Computed values

crystal	space group	case	method	remark	result	lab value
trigonal Y3Sb2Se	P-3m1, trigonal	(11-20) facet, 6.4 Å slab	N12	doubtful: it includes the strain energy of another functional's geometry	surface energy 1.04 J/m²	-
wolframite-type MgWO4	P2/c	Zn substituting for W, 1 in 4	DD-r²SCANH	doubtful	calculated maximum gap around the Fermi energy 2.598 eV	undoped MgWO4 (wolframite, P2/c): band gap 4.06 eV (direct, optical absorption)
orthorhombic Pd3Sb2	Ibam, orthorhombic	(0 1 0) facet, 21.7 Å slab	HSEsol	doubtful: it includes the strain energy of another functional's geometry	surface energy 0.69 J/m²	-
monoclinic ordered Cd0.6Hg0.4Se0.4Te0.6	Cm, monoclinic	-	r²SCAN	-	average volume per atom 32.8 Å3/atom	-
hexagonal LiBC	P63/mmc, hexagonal	(11-20) facet, 8.2 Å slab	revTPSS	doubtful: it includes the strain energy of another functional's geometry	surface energy 2.76 J/m²	-
Ni8In	I4/mmm	(100) surface, 7.6 Å film	LDA	-	net magnetization 0.43 μB per atom	-
monoclinic Y6As5Bi	C2/m, monoclinic	(0 1 0) facet, 6.2 Å slab	optB88-vdW	-	vacuum work function 3.95 eV	-
CrVO4-type TlPO4	-	Sn incorporated on the Tl sublattice (Sn(Tl)), 1 out of 6	r²SCAN	-	lattice constant a 5.424 angstrom; b 8.145 angstrom; unit-cell parameter c 7.130 angstrom; ⟨d⟩ from the doped site to its 6 NNs 2.074 angstrom; atomic volume change ΔΩ/Ω0 0.017 %	-
triclinic MnCl2Br2	P-1, triclinic	neutral vacancy on the Cl sublattice (V(Cl)), supercell size: 30 atoms, reference: pure elements	r²SCAN+rVV10	doubtful: it includes the strain energy of another functional's geometry	E_f 1.26 eV	-
monoclinic CaPt3P	Pm, monoclinic	-	HSE06	-	density of states within about 0.4 eV of the Fermi energy 0.382 states/eV per atom	-
orthorhombic BaYCuSe3	Cmcm, orthorhombic	Cs incorporated on the Ba sublattice (Cs(Ba)), 1 out of 6	r²SCAN	-	calculated maximum gap around the Fermi energy 1.357 eV; calculated E_gap (HOMO-LUMO) 0.000 eV	-
BaPdTe	P63/mmc	neutral Pd vacancy, 24-atom cell, from the pure elements	HSE06	doubtful: it includes the strain energy of another functional's geometry	E_f 0.54 eV	-
rhombohedral Ba2MgB2O6	R-3m, rhombohedral	Cl incorporated on the O sublattice (Cl(O)), 1 out of 24	r²SCAN	-	lattice constant a 5.497 angstrom; unit-cell parameter c 16.92 angstrom; mean distance between the dopant and the closest atom 2.270 angstrom; atomic volume change ΔΩ/Ω0 5.097 %	-
cubic TaOsSb	F-43m, cubic	(1 1 0) facet, 6.5 Å slab	LDA	doubtful: it includes the strain energy of another functional's geometry	surface energy 2.39 J/m²	-
cubic Pd3In	Pm-3m, cubic	Cu incorporated on the Pd sublattice (Cu(Pd)), 1 out of 24	GGA-PBEsol	-	ΔE_sub 0.11 eV	-
Ni2Mo3O8	P63mc	Sb substituting for Mo, 1 in 6	r²SCAN	-	lattice constant a 5.979 angstrom; unit-cell parameter c 9.602 angstrom; ⟨d⟩ from the doped site to its 6 NNs 2.000 angstrom; atomic volume change ΔΩ/Ω0 2.139 %	-
triclinic Ag7Al3	P-1, triclinic	Pb incorporated on the Al sublattice (Pb(Al)) (next to 12 Ag), 1 out of 9	r²SCAN+SOC	-	density of states within about 0.4 eV of the Fermi energy 0.259 states/eV per atom	-
tetragonal Ni3Sb	I4/mmm, tetragonal	(1 0 0) facet, 7.3 Å slab	r²SCAN	-	average nearest-neighbor distance 2.505 angstrom; z_max − z_min of the slab's atomic positions 5.782 angstrom; closest atom–atom distance 2.466 angstrom	-
tetragonal MgZr4Rh5	P4/mmm, tetragonal	-	r²SCAN+rVV10	-	E_f -0.79 eV atom⁻¹	-
hexagonal Ni5Ge3	P63/mcm, hexagonal	Sb incorporated on the Ge sublattice (Sb(Ge)), 1 out of 12	GGA-PBEsol	-	ΔE_sub 1.08 eV	-
orthorhombic ordered WGe0.5Si1.5	Immm, orthorhombic	(0 1 0) facet, 11.9 Å slab	r²SCAN	-	vacuum work function 4.51 eV	-
HfZr2Se2Te4	P1	As substituting for Te (site 1 of 4), 1 in 16	LDA	-	density of states within about 0.4 eV of the Fermi energy 0.231 states/eV per atom	-
tetragonal GdCu2Ge2	I4/mmm, tetragonal	(1 0 0) facet, 6.0 Å slab	r²SCAN	-	net magnetization 1.52 μB per atom	-
In2GaP3	Pmn21	neutral Ga-on-P antisite (next to 4 In), 24-atom cell	LDA	doubtful	total spin moment per cell 0.000 μB	-
monoclinic Na2ScCrSe4	P2/m, monoclinic	-	r²SCAN+rVV10	-	largest atomic spin magnetic moment 3.074 μB	-
hexagonal BaMo3Se3	P63/m, hexagonal	-	r²SCAN	-	density of states within about 0.4 eV of the Fermi energy 0.481 states/eV per atom	-
MnAt2	C2/m	-	optB88-vdW	-	largest atomic spin magnetic moment 4.270 μB	-
anti-ReO3 Cu3N	-	Mn incorporated on the Cu sublattice (Mn(Cu)), 1 out of 24	r²SCAN	doubtful: the moment doesn't fit the electron count, so bands are partly filled on this k-mesh	total spin moment per cell 4.524 μB; largest atomic spin magnetic moment 3.553 μB	-
triclinic ReSTe	P-1, triclinic	two-dimensional crystal, number of layers: 1	rVV10	-	cleavage energy Ecl 0.44 J/m²	-
CrB-type YSi	-	(0 0 1) facet, 22.8 Å slab	r²SCAN+D3(BJ)-ATM	-	surface energy 1.39 J/m²	-
hexagonal Mg2Ge3O8	P63mc, hexagonal	-	rigid-ion Morse (force field)	-	Hill-averaged shear modulus GH 67.46 GPa; isotropic Young's modulus in the Voigt–Reuss–Hill (VRH) scheme 178.4 GPa; elastic tensor component C11 359.0 GPa; elastic tensor component C12 136.0 GPa; elastic tensor component C13 96.33 GPa; elastic tensor component C33 205.4 GPa	-
monoclinic ordered Ge0.4Si0.6	C2/c, monoclinic	(0 0 1) facet, hydrogen-terminated film, 9.3 Å thick	HSE06	-	z_max − z_min of the non-H nuclei in the slab 8.750 angstrom; smallest separation between two non-hydrogen atoms 2.333 angstrom	-